## GdPSe₂S₂ (P-1, no. 2)
HSE results
calculated layer band gap: 2.98 eV

## disilver telluride (P42₁2, no. 90)
HSE results
calculated layer band gap: 1.36 eV

## V₂NiF₁₂ (P-1, no. 2)
HSE results
calculated layer band gap: 3.35 eV

## GaSe₂ (Pm, no. 6)
HSE results
calculated layer band gap: 1.21 eV

## antimony arsenide (C2/m, no. 12)
HSE results
calculated layer band gap: 0.92 eV

## RuAu₂F₈ (P-1, no. 2)
HSE results
calculated layer band gap: 0.95 eV

## C₁₂H₁₈Cu₄I₄N₄ (P-1, no. 2)
HSE results
calculated layer band gap: 2.50 eV

## Fe₇Sb₁₀O₁₈Cl₈ (P-1, no. 2)
HSE results
calculated layer band gap: 2.43 eV

## Na₂PdO₆H₆ (P-3, no. 147)
r²SCAN+rVV10 results
calculated layer band gap: 3.03 eV

## GdN₃O₉ (P2₁/c, no. 14)
HSE results
calculated layer band gap: 5.36 eV

## NaH₄PO₈S (P2₁, no. 4)
r²SCAN+rVV10 results
calculated layer band gap: 6.34 eV

## cobalt monoselenide (P-3m1, no. 164)
HSE results
calculated layer band gap: 2.03 eV

## InBr₂Cl (C2, no. 5)
HSE results
calculated layer band gap: 4.47 eV

## BiAsSe₃ (R3m, no. 160)
r²SCAN+rVV10 results
calculated layer band gap: 0.99 eV
calculated layer least direct gap: 1.36 eV
calculated layer band gap with spin-orbit coupling: 0.71 eV

## SnGe₂Te₂Se (Cmc2₁, no. 36)
HSE results
calculated layer band gap: 2.01 eV

## lead fluoride iodide (P4/nmm, no. 129)
HSE results
calculated layer band gap: 3.20 eV

## IrLaBa (P-3m1, no. 164)
r²SCAN+rVV10 results
calculated layer band gap: 0.00 eV

## PtMn₃O₈ (R-3m, no. 166)
HSE results
calculated layer band gap: 3.04 eV

## carbon (Fmmm, no. 69)
r²SCAN+rVV10 results
calculated layer band gap: 0.00 eV

## Sc₂CCl₂ (P-3m1, no. 164)
HSE results
calculated layer band gap: 1.70 eV

## US₂I₂ (C2/m, no. 12)
HSE results
calculated layer band gap: 2.70 eV

## ZnPdCaBa (R3m, no. 160)
r²SCAN+rVV10 results
calculated layer band gap: 0.00 eV

## C₁₄H₉LaN₂O₁₀ (P-1, no. 2)
r²SCAN+rVV10 results
calculated layer band gap: 2.98 eV
calculated layer least direct gap: 3.03 eV

## GdAtBr2 (C2/m)
HSE results
calculated layer band gap: 4.15 eV

## Re₂RaO₈ (P-3m1, no. 164)
HSE results
calculated layer band gap: 6.02 eV

## Hf2TeS6 (C2/m)
HSE results
calculated layer band gap: 2.10 eV

## HfTe₂S₆ (C2/m, no. 12)
HSE results
calculated layer band gap: 1.51 eV

## Sb₃SeBr₄Cl₃ (P3m1, no. 156)
HSE results
calculated layer band gap: 2.50 eV

## FePd2O6 (P-31m)
HSE results
calculated layer band gap: 1.94 eV

## MgGeS₃ (C2/m, no. 12)
HSE results
calculated layer band gap: 2.89 eV

## NiNb₂Te₆ (C2/m, no. 12)
r²SCAN+rVV10 results
calculated layer band gap: 0.00 eV

## TaBiF₈ (P2₁/m, no. 11)
r²SCAN+rVV10 results
calculated layer band gap: 5.67 eV
calculated layer least direct gap: 5.67 eV
calculated layer band gap with spin-orbit coupling: 5.12 eV